First-principles data

Q: What does r2SCAN+rVV10 give for the reaction Si-O + HBr → Si-Br + H-O of one molecule with one Si-O bond in SiO2 glass of ordinary density modelled by the bond-switching method (unreacted network without the molecule, at one low-product-energy Si–O bond of 1.63 Å, attacked Si with 4 O neighbours, leaving O with 2 Si neighbours, bond angle 133° to it at the leaving O) (remark: the glass is a bond-switching model)?
A: The Bader charge on the attacked Si atom is 3.26 e and the AIM charge on the departing oxygen atom is -1.63 e.

Task: estimate the DFT-r2SCAN result for an O atom (bonded to 1 In and 3 Zn; 3.69 Å from the defect) at an O vacancy with one H 2.5 Å away (charge -1; as H on metal; the missing O was bonded to 2 In and 2 Zn; the metals nearest to the vacant site are In at 1.6 Å, In at 1.9 Å, In at 2.5 Å, Zn at 2.5 Å and Zn at 2.8 Å) in amorphous In-Ga-Zn-O (In:Ga:Zn = 5:1:6) (remark: such values missed their lab check; a learned potential made the glass; it may ionize in a larger cell; metals trap two of the electrons, and in HSE06 such forms are almost never as stable as charge +1; includes a lasting rearrangement of the glass; the sign means little, as η is near 1).
Answer: C_Q (e²qQ/h) of ¹⁷O -1.92 MHz and EFG asymmetry parameter η 0.99

Q: What does harmonic transition-state theory on r2SCAN+rVV10//rev-vdW-DF2 give for the reaction Ru(acac)3* → Ru(acac)2* + acac* on Ru(10-15) precovered with 8.9 H per nm² (1.69 nm² cell, acac: acetylacetonate) (remark: the same calculation in rev-vdW-DF2 missed its lab check on clean surfaces' barriers; may be too fast, as any rise to the separated fragments isn't counted)?
A: The log10(k1/s⁻¹), forward step, T = 200 °C is 9.2, the log10(k1/s⁻¹), forward step, T = 300 °C is 9.9, the log10(k1/s⁻¹), forward step, T = 400 °C is 10.4 and the base-10 logarithm of the reaction probability per incident gas molecule at 300 °C, if not blocked by the layer is 0.0.

Task: estimate the PBEsol ΔSCF on r2SCAN+rVV10 geometries result for a Ru atom (in a molecule with no bond to the surface; bonded to 10 C) of intact adsorbed Ru(EtCp)2 on (0001) face of beta-Si3N4 bearing 6.0 NH2 and 6.0 NH species per square nanometre (at a coverage of 0.67/nm²) (remark: its lab check passed, but had no case like this; its calibration, in a metal, may not carry over; less sure for a transition metal in a compound).
Answer: Ru 3d5/2 core-level binding energy (CLBE, from the surface's pre-adsorption vacuum level, aligned to one measured peak) 284.62 eV

Task: estimate the r2SCAN-D4/SMD//B3LYP-D4 result for the aqueous cleavage of the Si-O bond of Si(OH)F2-OH by two HF (3 more waters included explicitly, 1 mol dm⁻³ etchant with its components already associated, proceeds associatively) (remark: this method missed its lab check; the change with temperature is unreliable).
Answer: log₁₀(k_TST/s⁻¹) per bond (80 °C, [preassociated etchant] = 1 M) 6.6

Task: estimate the DFT-HSE06 result for Zn replacing Hf near the interface of an amorphous HfO2 layer on amorphous InGaZnO4 (site in the amorphous HfO2 film, 2.6 Å off interface 2, CN = 6 (O)) (remark: one site in one model; includes a wider rearrangement of the stack; involves a charge at which the stack's own anions bond to each other; not converged with the cell's size; this method missed its lab check).
Answer: disproportionation energy U_eff for 2 D^q → D^(q+1) + D^(q−1), q = +1 1.29 eV and disproportionation energy U_eff for 2 D^q → D^(q+1) + D^(q−1), q = 0 0.19 eV

Q: What does HSE06 + one-dimensional multiphonon theory give for the complex formed by an O-site vacancy and O-site F in corundum (aluminium oxide) (total magnetization (μB): 1 for q = +2, 0 for q = +1) (remark: the pair isn't bound at some charges; other routes probably dominate; such values missed their lab check badly, and real capture can be far faster)?
A: The electron capture cross-section σn at room temperature via direct multiphonon emission, defect charge q = +2 before capture is 7.3e-23 cm², the electron capture cross-section σn at 150 K via direct multiphonon emission, defect charge q = +2 before capture is 3e-23 cm², the electron capture cross-section σn at 450 K via direct multiphonon emission, defect charge q = +2 before capture is 4.9e-22 cm², the nonradiative electron capture coefficient at room temperature, direct multiphonon emission, for a center initially in charge state +2 is 1.4e-15 cm³/s and the local Arrhenius activation energy of the electron-capture cross-section σn at about 300 K, trap charge +2 before capture is 0.09 eV.

Task: estimate the r2SCAN with HSE06 band edges result for Zn-site Y in MgZn7Se8 [F-43m] (ordered alloy, Wyckoff position 4b coordinated by 4 Se atoms at 2.47 Å on average, in the growth limit that minimizes the defect formation energy, with Y and Zn chemical potentials of -2.95 and 0 eV referenced to the pure elements) (remark: not checked against measurements).
Answer: formation energy at the VBM for charge state +1 -0.35 eV, formation energy at the VBM for charge state -1 5.22 eV and energy of defect formation with the Fermi level at the gap centre 0.90 eV

Q: What does r2SCAN on HSE06 geometries give for Ga-site Pt in wurtzite gallium mononitride (charge -1, spin 1, about C3v symmetry, nucleus: N with 3 Ga at 1.90 Å and 1 Pt at 2.09 Å, 2.09 Å from the atom with the most spin) (remark: in a test radical the isotropic part was over 25% off the all-electron value)?
A: The a_iso(¹⁴N) is 1.36 MHz and the ¹⁴N anisotropic hyperfine constant b (A∥ = a + 2b) is -1.77 MHz.

Task: estimate the DFT-r2SCAN result for Ru substituting for Ni at the Σ5 (310)[001] symmetric tilt grain boundary in fluorite NiSi2 (one solute atom per 0.92 nm²) (remark: not checked against measurements).
Answer: lowest segregation energy, referenced to a substitutional site in bulk NiSi2 (negative values favour segregation) 0.04 eV

Task: estimate the ωB97M-V/C-PCM//B3LYP-D4 result for aqueous-phase Si–N bond scission by F⁻/NH4⁺ in the SiN_x model cluster Si(NH2)2(OH)-NH2 (3 more waters included explicitly, 1 mol dm⁻³ etchant with its components already associated, proceeds associatively) (remark: this method missed its lab check; the change with temperature is unreliable; ωB97M-V's Si-N barriers are far below those from measured etch rates).
Answer: log₁₀(k_TST/s⁻¹) per bond (80 °C, [preassociated etchant] = 1 M) 5.7

Task: estimate the r2SCAN ΔSCF result for a Zn atom (neighbours O at 1.91, 2.18, 2.34 and 2.38 Å; H at 1.72 Å; nearest metal Ga at 2.97 Å; 1.72 Å from the defect) at an O vacancy holding one H (charge -1; as H on metal; the missing O was bonded to 1 In, 1 Ga and 1 Zn; nearest metals Zn at 2.2 Å, Ga at 2.2 Å, In at 2.5 Å, Ga at 2.8 Å and Zn at 3.1 Å) in amorphous In-Ga-Zn-O (In:Ga:Zn = 1:4:1) (remark: not checked against measurements; a learned potential made the glass; it may ionize in a larger cell; metals trap two of the electrons, and in HSE06 such forms are almost never as stable as charge +1; without the cell's charged background, about 0.2 eV higher per unit of positive charge).
Answer: Zn 2p binding energy relative to the average for zinc in the defect-free film 0.51 eV

Task: estimate the RPBE//rev-vdW-DF2 result for Ru(C6H6)(chd) adsorbed on Al-terminated RuAl(100) precovered with 6.2 CH3 per nm² (1.61 nm² cell, chd: 1,3-cyclohexadiene) (remark: the same calculation in rev-vdW-DF2 missed its lab check on clean surfaces).
Answer: E_ads (negative if bound) 0.60 eV and weakening of adsorption relative to the clean surface (positive if weaker) 0.39 eV

Q: What does DFT-r2SCAN give for Ba on Al's site in Al8SbAs7 [F-43m] (an ordered alloy, on the 16e site with 4 As neighbours at a mean 2.48 Å)?
A: The unpaired electron count at charge 0 is 1, the unpaired electron count at charge -1 is 0.0 and the Ba local moment for q = 0 (PAW sphere) is 0.04 μB.

Task: estimate the transition-state theory with Eckart tunneling on ωB97M-V//ωB97X-D3(BJ) result for the gas-phase abstraction Si(CH3)3(N(CH3)2) + NH2 → Si(CH3)3(N(CH2)(CH3)) + NH3.
Answer: decadic logarithm of the reaction rate constant in cm³ per molecule per second at 100 °C in the high-pressure limit -14.9, decadic logarithm of the reaction rate constant in cm³ per molecule per second at 200 °C in the high-pressure limit -14.6, decadic logarithm of the reaction rate constant in cm³ per molecule per second at 300 °C in the high-pressure limit -14.4 and decadic logarithm of the reaction rate constant in cm³ per molecule per second at 400 °C in the high-pressure limit -14.2

Task: estimate the RPBE on r2SCAN geometries result for tin interstitial in amorphous W50Si20N30 (atom relaxed after insertion at the largest voids, unweighted mean over sites) (remark: the same calculation in r2SCAN missed its lab check; a learned potential made the glass; other atoms move most in some hops; single hops understate the barrier to diffusion).
Answer: minimum single-hop barrier 1.99 eV and E_sol(TS) of the lowest-barrier hop, ref. bulk Sn 3.77 eV

Q: What does LAK with a full core hole on r2SCAN geometries give for an O atom (neighbours Ga at 1.91 Å (which has 3 O), In at 2.09 Å (6 O), In at 2.10 Å (6 O); 3.18 Å from the defect) at an O vacancy (charge 0; the missing O was bonded to 1 In and 2 Ga; nearest metals Ga at 1.5 Å, Ga at 1.8 Å, In at 2.9 Å, In at 2.9 Å and Zn at 3.2 Å) in amorphous In-Ga-Zn oxide (In:Ga:Zn = 1:2:1) (1 eV broadening, energy scale calibrated to ZnO's measured peak) (remark: such values missed their lab check; a learned potential made the glass)?
A: The O K-edge XANES onset energy at σ = 0.25 Mb is 531.37 eV, the spectral centroid Ec of the oxygen K-edge absorption in the range 528 to 548 eV is 538.54 eV, the O K-edge NEXAFS peak position (1st of 2) is 533.2 eV and the photon energy of O K-edge absorption peak 2 of 2 is 539.2 eV.

Task: estimate the ωB97X-D3(BJ) result for gaseous Pt(CH3CH2O)(CH3)(cod) (cod: 1,5-cyclooctadiene).
Answer: μ_tot 4.09 D

Q: What does DFT-r2SCAN give for interstitial O near the interfaces of the HfO2/SiO2/Si(001) structure (1.9 Å into the amorphous HfO2 from interface 2, the first interface of SiO2 with HfO2, bonded to 2 Hf + 1 O at charge 0, bonded to 3 Hf at charge -2) (remark: one site in one model; one charge is only metastable; the same calculation in HSE06 missed its lab check)?
A: The (0/-2) charge transition level above the Si VBM is -1.75 eV.

Q: What does HSE06 ΔSCF on r2SCAN geometries give for the complex formed by Hf-site Si and Hf-site Si in m-hafnium dioxide (charge -2, atom: Si with 4 O at 1.66 to 1.72 Å, part of the defect) (remark: such values missed their lab check; the frozen core may make Si's shifts 10 to 20% too large)?
A: The ΔEB(Si 2p) relative to Si_Hf (q = 0) is -0.66 eV.

Q: What does rev-vdW-DF2 give for an adlayer of atomic Cl on Al-terminated D023-ZrAl3(110) (simulation cell of 1.47 nm² in the surface plane) (remark: not checked against measurements)?
A: The average formation energy per adsorbate with respect to Cl2 gas, 0.7 adsorbates/nm² is -2.69 eV, the average formation energy per adsorbate with respect to Cl2 gas, 2.7 adsorbates/nm² is -2.59 eV, the average formation energy per adsorbate with respect to Cl2 gas, 4.1 adsorbates/nm² is -2.48 eV, the average formation energy per adsorbate with respect to Cl2 gas, 5.4 adsorbates/nm² is -2.41 eV, the average formation energy per adsorbate with respect to Cl2 gas, 6.8 adsorbates/nm² is -2.38 eV and the average formation energy per adsorbate with respect to Cl2 gas, 8.2 adsorbates/nm² is -2.31 eV.

Task: estimate the r2SCAN+rVV10 result for a single Cr atom adsorbed on 4H-SiC(0001) whose top-layer Si atoms each carry one H.
Answer: nearest-neighbour distance to H at the saddle point for the most facile hop 2.15 Å, perpendicular height at the transition state for the most favourable hop, referenced to the clean surface's highest atom 1.51 Å, Bader partial charge at the lowest-barrier hop's transition state 0.19 e and size of the adatom's Hirshfeld spin moment at the activated state of the easiest hop 5.48 μB

Task: estimate the r2SCAN on r2SCAN+rVV10 geometries result for the reaction Si-Si + HCl → Si-Cl + H-Si of one molecule with one Si-Si bond in a-Si:H supercell of composition H12Si108 (hydrogen atomic fraction 10%) (at one 2.43 Å bond picked for a low product, with the attacked Si bonded to 4 Si, and the leaving Si to 4 Si at angles of 62°, 91° and 119° to the bond) (remark: the same calculation in r2SCAN+rVV10 missed its lab check on reaction energies; a learned potential made the glass; some cells of the glass have a lower form; the molecule falls apart with no barrier).
Answer: ΔEr with respect to the isolated gas molecule and the empty glass host (exothermic if < 0) -1.48 eV

Q: What does r2SCAN+rVV10 give for bare 2×2-reconstructed Si(111) containing adatoms and rest atoms, following iodine adsorption to 2.6 × 10¹⁴ cm⁻² (lateral cell area of 1.53 nm²) (remark: a rebuilt layer, which a real surface needn't reach; this method missed its lab check on level shifts)?
A: The E_HOMO of the slab's top half (vs. vacuum level) is -4.94 eV and the conduction band edge of the slab's upper half on the absolute (vacuum) scale is -4.35 eV.

Q: What does PBEsol on HSE06 geometries give for N on O's site next to N on O's site in ZrSiO4 [I41/amd] (charge -1, spin 1/2, about C1 symmetry, nucleus: Zr with 7 O at 2.12 to 2.35 Å and 1 N at 2.19 Å, 4.77 Å from the atom with the most spin) (remark: this charge is never the stable one; the isotropic part is numerically unsure by about 3 MHz; the isotropic part lacks core polarization)?
A: The isotropic hyperfine parameter a for zirconium-91 is -12.5 MHz.

Task: estimate the DFT-r2SCAN result for an unsupported (001) film with a thickness of 0.55 nm, made of hafnium disilicide [Cmcm] (conduction along [100] at 300 K, 3 atomic planes thick) (remark: not checked against measurements).
Answer: width-normalised ballistic conductance for a chemical potential shift of -0.2 eV 4.81 G₀/nm, width-normalised ballistic conductance for a chemical potential shift of -0.1 eV 5.00 G₀/nm, width-normalised ballistic conductance for a chemical potential shift of +0.1 eV 5.90 G₀/nm and width-normalised ballistic conductance for a chemical potential shift of +0.2 eV 5.57 G₀/nm

Task: estimate the rev-vdW-DF2 result for O2 on rhodium(111) with a Me-amd precoverage of 2.5 per nm² (1.57 nm² cell, Me-amd: N,N'-dimethylacetamidinate).
Answer: sum of net atomic Bader charges over the adsorbate -0.85 e, ΔΦ_ads 0.11 eV and harmonic ν_max of the adsorbate 643 cm⁻¹

Task: estimate the DFT (LDA) result for BaTiO3 (perovskite, 8 f.u. cell, 1 Na in place of Ba, 1 Ta in place of Ti) (one fully relaxed SQS supercell, Cm symmetry, apc ≤ bpc ≤ cpc) (remark: not checked against measurements).
Answer: unit cell parameter a 3.946 Å, lattice parameter b 3.946 Å, cell length c 3.951 Å, volume per formula unit 61.52 Å^3, mean metal–anion–metal bridging angle between octahedra 174.2 degrees and largest departure of a unit-cell angle from 90° 0.1 degrees

Task: estimate the PBEsol on r2SCAN geometries result for vacancy-mediated Sn diffusion in hafnium(IV) carbide [Fm-3m] (on the C sublattice, in a pair with one C vacancy) (remark: not checked against measurements; activation energies built on it missed their lab check).
Answer: Em (3D) 3.47 eV and highest saddle-point energy for solute jumps, relative to the most stable solute–vacancy pair 2.70 eV

Task: estimate the r2SCAN+rVV10 result for the etch step *AsH2 + *AsH → *As + AsH3(g) (AsH3 forming from AsH2 and a neighbouring AsH; once the site has reacted with 3 HCl) on unpassivated GaAs(110) surface (periodic slab with a lateral area of 1.35 nm²) (remark: not checked against measurements; a better way to the gas may need less; the initial surface may have a lower form).
Answer: overall energy barrier (largest increase from any state to a subsequent one, including desorption) 1.91 eV

Q: What does optB88-vdW on rev-vdW-DF2 geometries give for an ordered monolayer of the phosphonic acid C12H11O3P (R-PO(OH)2 → RPO3H* + ½ H2, R = biphenyl-4-yl) on (111) face of bare platinum (remark: not checked against measurements; a small difference, which magnifies errors)?
A: The differential reaction energy per molecule from 3.75 to 4.28 molecules/nm² (negative = favorable) is -1.8 eV.

Task: estimate the r2SCAN+rVV10 result for layered hexagonal ZnO doped with 8.33 cat% Cd, held flat (pinned to the wurtzite polymorph's (0001) surface mesh, biaxial in-plane strain of +2%, cation disorder from a single Zn44Cd4O48 SQS).
Answer: mean Zn charge state from Bader partitioning, positive for electron loss 1.31 e, mean Cd charge state from Bader partitioning, positive for electron loss 1.23 e and mean O charge state from Bader partitioning, positive for electron loss -1.30 e